Simulation summary

ordered Ga$_{0.375}$Al$_{0.625}$N [#1], P1 configuration, 50% heteroatomic pairs; r2SCAN+D3(BJ) (remark: doubtful: it includes the strain energy of another functional's geometry); energy per atom referenced to the Pm-ordered phase with 50% unlike pairs -4.364 meV atom⁻¹
In$_{3}$GaAl$_{2}$N$_{6}$ (indium gallium aluminum nitride) [#1]; HSE06 (remark: doubtful: it includes the strain energy of another functional's geometry); energy per atom referenced to the Pm-ordered phase with 50% unlike pairs -0.532 meV atom⁻¹